Calculated properties

* a 4-atom Sb cluster on bare GaAs(110), unreacted with the surface: HSE06+D3(BJ)//r2SCAN+rVV10 (remark: the same calculation in r2SCAN+rVV10 missed its lab check) flat-lying to heaped or upright conversion energy 0.80 eV
* ordered Hf₀.₅Zr₀.₅O₂ (Pc), defect pair of a F dopant on an O site and a La dopant on a Hf site (FO–LaHf), polar orthorhombic phase, Hf and Zr in alternate (001) planes, charge -1, spin 1/2, on the O site with 1 Hf and 2 Zr at a mean 2.11 Å, about C1 symmetry, nucleus: Hf with 7 O at 2.05 to 2.23 Å, 3.38 Å from the atom with the most spin: r2SCAN on HSE06 geometries (remark: hardly checked against measurements for such a metal; the isotropic part lacks core polarization) ¹⁷⁷Hf isotropic hyperfine parameter a_iso 25.6 MHz, dipolar ¹⁷⁷Hf hyperfine coupling constant T (A∥ = a_iso + 2T) -0.83 MHz
* zero-bias MIM junction of FE Hf₀.₅Zr₀.₅O₂(001) (Pca2_1) with W(110) on both sides, 8 cation planes thick, ordered alloy, bcc W strained to fit the film, abrupt single-domain model, polarization counted from cubic fluorite, with Ti in place of all the outermost cations at its top interface, polarized toward the top interface: r2SCAN+rVV10 (remark: not checked against measurements) shift in the top-electrode electron injection barrier, referenced to the stoichiometric interface 0.13 eV
* AlTi₂C (P6₃/mmc), Hf diffusion by exchange with a vacancy, substituting for Al, as a complex with a vacant Al site: RPBE on r2SCAN geometries (remark: not checked against measurements) Eb(solute–vacancy), with Eb > 0 for attraction 0.02 eV
* substitutional fluorine impurity (F_O) in an amorphous oxide of Ga and Zn in the atomic ratio 1:1, 3-fold O site, pre-defect distances 1.85/1.89 Å to Ga and 1.97 Å to Zn: HSE06 (relaxed in HSE06) (remark: a learned potential made the glass; not checked against measurements; one site in one model; a lower form exists) Fermi level, counted upwards from the conduction band minimum, at which the ion takes two electrons and parts into a neutral O vacancy and a distant ion (charge +1) 0.16 eV
* second transition state in the aqueous oxidation of the Si-H bond of Si(OSiH3)(SiH3)2-H (a cluster model of silicon's native oxide) by H2O2 with F⁻, 3 further explicit waters, etchant at 1 mol/L, its parts already together, multistep oxidation; at this point: H-O forms, Si-H breaks, O-O breaks and H transfer: B3LYP-D4/C-PCM internuclear distance of the scissile Si–H bond to the leaving group 1.628 Å, modulus of the imaginary frequency ωi 672 cm⁻¹
* the reactant complex of the gas-phase ligand exchange VOCl3 + Al(N(CH3)2)3 → VO(N(CH3)2)Cl2 + Al(N(CH3)2)2Cl, singlet: r2SCAN-D4//ωB97X-D3(BJ) (remark: not checked against measurements) H − H(separated reactants) at 298 K -79.1 kJ mol⁻¹
* surface reaction SiBr(CH₃)₃_ads → SiBr(CH₃)₂_ads + CH₃_ads over W(110): harmonic transition-state theory on rev-vdW-DF2 (remark: this method missed its lab check on barriers; only an estimate, as no saddle converged; further bonds break past the saddle) 200 °C forward rate constant, log10(k/s⁻¹) 5.3, 300 °C forward rate constant, log10(k/s⁻¹) 6.7, 400 °C forward rate constant, log10(k/s⁻¹) 7.8, log10 γ at 300 °C, γ = reaction probability per gas-surface collision -2.9
* intermediate of the gas-phase ligand exchange Ni(Me-amd)2 + BH3 → NiH(Me-amd) + BH2N(C(CH3)(NCH3))(CH3), singlet, with both the old and the new bonds; Me-amd: N,N'-dimethylacetamidinate: ωB97X-D3(BJ) (remark: spin-contaminated) B–N distance (bond formed in the reaction) 1.54 Å, MBO of the B–N bond that forms in the reaction 0.87
* zinc-blende GaP (F4̄3m), defect pair of a Cd dopant on a Ga site and a Si dopant on a Ga site (CdGa–SiGa), defect charge of 0: r2SCAN meta-GGA (remark: such values missed their lab check, which had only other elements; one k-point can split like atoms by about 0.3 eV) P 2p initial-state CLS (binding-energy scale, perfect-crystal reference) of one atom at a distance of 1.4 Å from the defect centre -0.02 eV, P 2p ΔBE (initial state, defective minus perfect crystal, 2-atom average at 3.0 Å from the defect center) 0.44 eV, P 2p ΔBE (initial state, defective minus perfect crystal, 2-atom average at 3.2 Å from the defect center) -0.47 eV, Ga 2p ΔBE (initial state, defective minus perfect crystal, 2-atom average at 3.3 Å from the defect center) 0.05 eV, Ga 2p ΔBE (initial state, defective minus perfect crystal, 2-atom average at 3.4 Å from the defect center) 0.01 eV, P 2p initial-state CLS (binding-energy scale, perfect-crystal reference) of one atom at a distance of 4.0 Å from the defect centre 0.42 eV
* bare Ta(110), band of the bend of CH bonded to two C and two Ta (mixed with the skeletal bend at CH bonded to two C and two Ta; the 8th highest in wavenumber of 9 such; one mode per cell) at the reacting site after the step RuCp2 → Ru(C5H5)* + C5H5*, 1.2 nm² cell: r2SCAN+rVV10 (remark: not checked against measurements; the product may have lower forms) IR band intensity per simulation cell (electric field along the surface normal) 0.7 km/mol
* gaseous MeC≡CMe, name: 2-butyne: binary-encounter-Bethe (BEB) theory on G0W0 levels//ωB97X-D3(BJ) (remark: not checked against measurements) total electron-impact ionization cross section at 10 eV 0.0431 Å², total electron-impact ionization cross section at 12 eV 0.605 Å², total electron-impact ionization cross section at 15 eV 1.41 Å², total electron-impact ionization cross section at 20 eV 3.77 Å², total electron-impact ionization cross section at 30 eV 7.14 Å², total electron-impact ionization cross section at 50 eV 9.84 Å²
* GaInZnO₄ (R3m), As interstitial (Asᵢ), ordered structure, charge state +3, phonon-carrier scattering neglected, directionally averaged: PBEsol (partly with r2SCAN force constants) + T-matrix and Boltzmann transport (remark: the same calculation in r2SCAN missed its lab check on dopants that give free carriers; the defect's scattering is probably a little low; rough, as it's largely extrapolated to long waves; the real, disordered material conducts heat much less well; rough, as an atom is too loosely held to be harmonic) phononic thermal conductivity at 300 K with 1 × 10²¹ defects per cubic centimetre 4.52 W/(m·K)
* ordered Mg₀.₅Zn₀.₅Se (P4̄m2), In dopant on a Mg site (InMg), ordered alloy: DD-RSH-CAM (remark: a lower state may be missing; a further charge may be stable; this method missed its lab check) highest stable charge q 1 e, minimum stable charge state -1 e
* SiO2 on Si0.75Ge0.25(110) strained to Si, Si dangling bond (backed by three Si, a centre of the Pb family) with P in place of the Si near the interface, 0.8 Å into the Si0.75Ge0.25 from interface 2: HSE06 hybrid DFT (remark: one site in one model; not checked against measurements) passivation reaction energy (negative if exothermic) exchanging atoms with black P and Si (Fermi level at mid-gap of Si0.75Ge0.25) -1.47 eV
* cubic diamond (C), substitutional Ru (RuC), charge +1, spin 1/2, about D2d symmetry, nucleus: C with 4 C at 1.53 to 1.54 Å, 5.05 Å from the atom with the most spin, mean of 4 alike: HSE06 hybrid DFT carbon-13 contact hyperfine coupling 2.04 MHz, axial component b of the carbon-13 hyperfine tensor (A∥ = a + 2b) 0.41 MHz, Voronoi atomic spin population ρ 0.003 electrons, atomic p spin population ρp (PAW sphere) 0.002 electrons